Q: What does vdW-DF-cx give for the (100) face of Ti2Pt (I4/mmm) (11.0 Å slab)?
A: The workfunction is 3.90 eV.

Task: estimate the DFT-HSE06 result for the (100) face of TaFe2Pt (I-4m2) (7.4 Å slab) (remark: doubtful).
Answer: workfunction 4.49 eV

Task: estimate the DFT-PBEsol result for the (010) face of Y3Co2Sn3 (C2/m) (10.8 Å slab).
Answer: workfunction 4.22 eV

Q: What does r2SCAN+SOC give for the (100) face of Zn2In3 (P4/mbm) (10.8 Å slab)?
A: The workfunction is 4.19 eV.

Q: What does AM05 give for the (11-20) surface of LaZnSi (P-6m2) (4.2 Å film)?
A: The workfunction is 2.73 eV.

Task: estimate the r2SCAN+SOC result for the (010) face of NbWMo4 (Cmm2) (8.9 Å slab).
Answer: workfunction 4.61 eV

Task: estimate the r2SCAN+SOC result for the (010) face of Ta5W (Cmmm) (13.8 Å slab).
Answer: workfunction 4.87 eV

Task: estimate the HSE12s result for the (010) face of Ta2Rh3 (Fdd2) (13.1 Å slab).
Answer: workfunction 4.45 eV

Q: What does DFT-r2SCAN give for the (110) face of Ca3Au4Ge2 (C2/m) (8.2 Å slab)?
A: The workfunction is 3.44 eV.

Task: estimate the r2SCAN+SOC result for the (10-10) face of Sc3Rh2In3 (P-62m) (19.2 Å slab).
Answer: workfunction 3.48 eV

Q: What does optB88-vdW give for the (10-10) face of Ca3RhGa3Ge2 (P-62m) (11.9 Å slab)?
A: The workfunction is 2.58 eV.

Q: What does DFT-HSE06 give for the (100) face of ZrCuGa (Pnma) (9.7 Å slab)?
A: The workfunction is 4.63 eV.

Q: What does vdW-DF2 give for the (110) surface of NbCo2Cu (Fm-3m) (10.2 Å film)?
A: The workfunction is 4.48 eV.

Q: What does DFT-HSE06 give for a (11-20) surface slab of Ca2Mg2Cu (around 8 Å in thickness, indices relative to the ordered structure's axes)?
A: The workfunction is 3.29 eV.

Task: estimate the N12 result for the (110) face of Ta3Mo2 (I4/mmm) (4.5 Å slab).
Answer: workfunction 4.28 eV

Q: What does rVV10 give for a sheet of WReSe4 (Pmmn) (3 layers)?
A: The workfunction is 4.38 eV.